DFT results

We ran ωB97M-V/C-PCM//B3LYP-D4 on the Si(CH₂CH₂CF₃)(CH₃)₂-OSiH₃ cluster (model of a silylated oxide or low-k film) undergoing Si-O bond scission by water in aqueous solution (3 additional explicit water molecules, pure water, associative mechanism) (remark: this method missed its lab check) and found that its Gibbs energy of the reactant complex relative to the separated reactants (25 °C) is 33.4 kJ/mol, its Gibbs energy of the first transition state relative to the separated reactants (Si-O forms, 25 °C) is 148.3 kJ/mol, its Gibbs energy of the intermediate relative to the separated reactants (adduct, 25 °C) is 143.8 kJ/mol, its Gibbs energy of the second transition state relative to the separated reactants (Si-O breaks and H transfer, 25 °C) is 149.0 kJ/mol and its Gibbs energy of the product complex relative to the separated reactants (25 °C) is 33.0 kJ/mol.

When OH⁻/N(CH₃)₄⁺ attack on the Si–N bond of Si(OSiH₃)₃–NHSiH₃ (SiON cluster model) in water (associative route in 1 M pre-associated etchant with 3 extra explicit solvent waters) is calculated with ωB97M-V/SMD//B3LYP-D4 (remark: this method missed its lab check), the Gibbs energy of the reactant complex relative to the separated reactants (25 °C) is 28.7 kJ/mol, the Gibbs energy of the first transition state relative to the separated reactants (Si-O forms, 25 °C) is 34.6 kJ/mol, the Gibbs energy of the intermediate relative to the separated reactants (adduct, 25 °C) is -12.2 kJ/mol, the Gibbs energy of the second transition state relative to the separated reactants (Si-N breaks and 2 H transfers, 25 °C) is 39.4 kJ/mol and the Gibbs energy of the product complex relative to the separated reactants (25 °C) is -45.9 kJ/mol.

We ran PBE0-D3(BJ)/SMD//B3LYP-D4 on the aqueous cleavage of the Si-O bond of Si(OH)2-O in the ring Si(OH)2O(SiH2O)2 (a cluster model of strained SiO2) by HF2⁻ with NH4⁺ (associative route in 1 M pre-associated etchant with 3 extra explicit solvent waters) (remark: this method missed its lab check) and found that its Gibbs energy of the reactant complex relative to the separated reactants (25 °C) is 6.3 kJ/mol, its Gibbs energy of the first transition state relative to the separated reactants (Si-F forms and H transfer, 25 °C) is 42.1 kJ/mol, its Gibbs energy of the intermediate relative to the separated reactants (adduct, 25 °C) is 26.7 kJ/mol, its Gibbs energy of the second transition state relative to the separated reactants (Si-O breaks and 2 H transfers, 25 °C) is 52.6 kJ/mol and its Gibbs energy of the product complex relative to the separated reactants (25 °C) is -7.7 kJ/mol.

When acid hydrolysis of the Si–N bond in the silicon nitride cluster model Si(OH)₃-NHSiH₃ by H₃O⁺ in aqueous solution (2 added explicit waters, c(etchant) = 1 mol/L, along the associative path) is calculated with ωB97M-V/C-PCM//B3LYP-D4 (remark: this method missed its lab check), the Gibbs energy of the reactant complex relative to the separated reactants (25 °C) is 5.8 kJ/mol, the Gibbs energy of the first transition state relative to the separated reactants (Si-O forms, 25 °C) is 11.2 kJ/mol, the Gibbs energy of the intermediate relative to the separated reactants (adduct, 25 °C) is -2.6 kJ/mol, the Gibbs energy of the second transition state relative to the separated reactants (Si-N breaks and H transfer, 25 °C) is 34.7 kJ/mol and the Gibbs energy of the product complex relative to the separated reactants (25 °C) is -55.9 kJ/mol.